| Formula | System | Theory | Remark | Molecular adsorption energy (negative if bound) [eV] |
|---|---|---|---|---|
| amorphous SiO<sub>2</sub> with 4.1 OH/nm² | Mo(CO)6 adsorbed on a full inhibitor layer of acetic acid (bound by AcOH + OH* → C2H3O2* + H2O; 3.4 per nm²), less one molecule per cell,, supercell area of 1.45 nm² | ωB97M-V//r²SCAN+rVV10 | not checked against measurements; one patch of a glass that a learned potential made; the slab has a lower form | -0.68 |
| a-Si<sub>3</sub>N<sub>4</sub> with chemisorbed MoOF<sub>3</sub> (NH<sub>2</sub>: 4.3 nm⁻², NH: 4.3 nm⁻², formed via N-H* + MoOF<sub>4</sub> → N-MoOF<sub>3</sub>* + HF) | H2 adsorbed, supercell area of 1.16 nm² | r²SCAN+rVV10 | not checked against measurements; one patch of a glass that a learned potential made; the slab has a lower form | -0.08 |
| bare (110) face of tungsten | MoCl5 adsorbed on a full inhibitor layer of thiophene (bound by thiophene → C4H4S*; 2.7 per nm²), less one molecule per cell,, supercell area of 1.48 nm² | optB88-vdW//r²SCAN+rVV10 | not checked against measurements | -4.03 |
| amorphous HfO<sub>2</sub> with 6.7 OH/nm² | (1-ethyl-1,4-cyclohexadiene)(ethylbenzene)ruthenium adsorbed, supercell area of 1.19 nm² | optB88-vdW//r²SCAN+rVV10 | not checked against measurements; crowded by its periodic images; one patch of a glass that a learned potential made | -1.55 |
| TiN(100) (clean surface) | tricarbonyl(2,3-dimethylbutadiene)ruthenium adsorbed on a full inhibitor layer of butylphosphonic acid (bound by BuPO3H2 → PC4H10O3* + ½ H2; 5.6 per nm²), supercell area of 1.78 nm² | r²SCAN+rVV10 | not checked against measurements | -0.44 |
| bare Ru(0001) | bis(ethylcyclopentadienyl)ruthenium adsorbed on a full inhibitor layer of isopropanol (bound by iPrOH → C3H7O* + ½ H2; 3.8 per nm²), less one molecule per cell,, 1.57 nm² cell | rev-vdW-DF2//r²SCAN+rVV10 | not checked against measurements | -0.49 |
| bare (110) face of molybdenum | bis(ethylbenzene)molybdenum adsorbed on a full inhibitor layer of (dimethylamino)trimethylsilane (bound by SiMe3(NMe2) → SiC5H14N* + ½ H2; 2.0 per nm²), less one molecule per cell,, supercell area of 1.54 nm² | rev-vdW-DF2//r²SCAN+rVV10 | not checked against measurements; a structure isn't fully relaxed | -2.81 |
| amorphous Ta<sub>2</sub>O<sub>5</sub> with 4.7 OH/nm² | bis(ethylcyclopentadienyl)ruthenium adsorbed on a full inhibitor layer of (dimethylamino)trimethylsilane (bound by SiMe3(NMe2) + H* → SiC3H9* + C2H7N; 3.9 per nm²), supercell area of 1.27 nm² | r²SCAN+rVV10 | not checked against measurements; crowded by its periodic images; one patch of a glass that a learned potential made; the slab has a lower form | -0.78 |
| H-capped silicon (100)-(2×1) surface, one H on each atom of the dimers | aniline adsorbed, supercell area of 1.18 nm² | optB88-vdW//r²SCAN+rVV10 | not checked against measurements | -0.50 |
| bare Cu(111) | bis(ethylcyclopentadienyl)ruthenium adsorbed on a full inhibitor layer of pyridine (bound by pyridine → C5H4N* + ½ H2; 4.7 per nm²), 1.48 nm² cell | optB88-vdW//r²SCAN+rVV10 | not checked against measurements | -0.75 |
| amorphous Al<sub>2</sub>O<sub>3</sub> with 7.2 OH/nm² | MoO2Cl2 adsorbed on a full inhibitor layer of hexamethyldisilazane (bound by SiMe3(NHSiMe3) + H* → SiC3H9* + SiC3H11N; 2.7 per nm²), supercell area of 1.11 nm² | optB88-vdW//r²SCAN+rVV10 | not checked against measurements; one patch of a glass that a learned potential made; the slab has a lower form | -0.64 |